When Cd4Zn3S5Te2 (R3m) (+1% biaxial strain in the (0001) plane) is calculated with PET-OMat-S+D3(BJ) (machine-learned potential), the lowest optical phonon at the zone centre (negative if imaginary) is 16.40 cm⁻¹.

We ran MACE-MPA-0 (machine-learned potential) on TiFe2Cr (P4/mmm) and found that its lowest optical phonon at the zone centre (negative if imaginary) is 147.5 cm⁻¹.

When Co2FeSn3 (Cmmm) is calculated with DFT-PBEsol (remark: not the ground state), the lowest optical phonon at the zone centre (negative if imaginary) is 90.95 cm⁻¹.

When Nb2AlC (R3m) (in the Nb2GaC lattice) is calculated with PET-OMat-S (machine-learned potential), the lowest optical phonon at the zone centre (negative if imaginary) is 183.7 cm⁻¹.

When ZrIrCoAl (F-43m) is calculated with MACE-MPA-0 (machine-learned potential), the lowest optical phonon at the zone centre (negative if imaginary) is 157.8 cm⁻¹.

When chalcopyrite CuAlSe2 (I-42d) is calculated with DFT-PBEsol, the lowest optical phonon at the zone centre (negative if imaginary) is 61.20 cm⁻¹.

We ran rVV10 on GaCl (Cmcm) (under uniaxial strain of +0.8% in the [001] direction) and found that its lowest optical phonon at the zone centre (negative if imaginary) is 50.07 cm⁻¹.

We ran DFT (LDA) on InGaPSb (P3m1) and found that its lowest optical phonon at the zone centre (negative if imaginary) is 43.71 cm⁻¹.

When Y2BiSbSe6 (Pm) is calculated with DFT-r2SCAN, the lowest optical phonon at the zone centre (negative if imaginary) is 47.51 cm⁻¹.

We ran PET-OMat-S (machine-learned potential) on Ta5Mo (C2/m) and found that its lowest optical phonon at the zone centre (negative if imaginary) is 99.47 cm⁻¹.

We ran HISS on Au2Cu2TiS4 (I-42m) and found that its lowest optical phonon at the zone centre (negative if imaginary) is -38.73 cm⁻¹.

When CuScAl4O8 (R3m) is calculated with SevenNet-0 (machine-learned potential), the lowest optical phonon at the zone centre (negative if imaginary) is 106.6 cm⁻¹.

We ran DFT-r2SCAN on KLiSe6At2 (R3) and found that its lowest optical phonon at the zone centre (negative if imaginary) is -56.70 cm⁻¹.

We ran rigid-ion Morse (force field) on MgSc2GeO6 (P-3m1) (+1.6% biaxial strain in the (0001) plane, other dimensions held) and found that its lowest optical phonon at the zone centre (negative if imaginary) is -129.3 cm⁻¹.

We ran EAM (force field) on PtCu2 (P-3m1) and found that its lowest optical phonon at the zone centre (negative if imaginary) is 69.84 cm⁻¹.

We ran DFT-r2SCAN on CaPdF6 (Fm-3m) and found that its lowest optical phonon at the zone centre (negative if imaginary) is -51.39 cm⁻¹, its mean electronic relative permittivity is 2.250, its long-wavelength refractive index (mean over directions) is 1.500 and its birefringence (extraordinary less ordinary index) is 0.000.

When zinc-blende SiGe (under uniaxial strain of +0.75% in the [110] direction) is calculated with DFT-HSE06, the lowest optical phonon at the zone centre (negative if imaginary) is 419.0 cm⁻¹.

We ran PET-OMAD-S+D3(BJ) (machine-learned potential) on Mg3AlGaSe6 (R3m) (under uniaxial strain of +3% in the [1-100] direction) and found that its lowest optical phonon at the zone centre (negative if imaginary) is 16.17 cm⁻¹.

When In5Ga2N7 (R3m) is calculated with PET-OMAD-S (machine-learned potential), the lowest optical phonon at the zone centre (negative if imaginary) is 40.00 cm⁻¹, the mean lattice thermal conductivity at 300 K is 43.74 W/(m K), the lattice thermal conductivity across the c axis at 300 K is 48.70 W/(m K), the lattice thermal conductivity along the c axis at 300 K is 33.83 W/(m K) and the mean lattice thermal conductivity at 300 K with a single isotope of each element is 44.54 W/(m K).

We ran DFT-PBEsol on TaW5Rh2 (P-4m2) and found that its lowest optical phonon at the zone centre (negative if imaginary) is 70.29 cm⁻¹.

We ran DFT-r2SCAN on SnCdSeTe (P4mm) and found that its lowest optical phonon at the zone centre (negative if imaginary) is 16.67 cm⁻¹.

We ran DFT-r2SCAN on PtZnGe4N4 (P42/mcm) (remark: doubtful: two programs disagree under PBEsol) and found that its lowest optical phonon at the zone centre (negative if imaginary) is -94.60 cm⁻¹.

When Sb2OSeS (P1) is calculated with r²SCAN+D3(BJ), the lowest optical phonon at the zone centre (negative if imaginary) is 39.64 cm⁻¹.

When Rh3Ge2 (P-3m1) is calculated with DFT-PBEsol, the lowest optical phonon at the zone centre (negative if imaginary) is 132.0 cm⁻¹, the resistivity from phonons at 300 K (in the basal plane) is 6.084 μΩ cm, the resistivity from phonons at 300 K (along c) is 7.262 μΩ cm, the electron-phonon coupling constant λ is 0.135 and the electrons' mean free path at 300 K is 23.40 nm.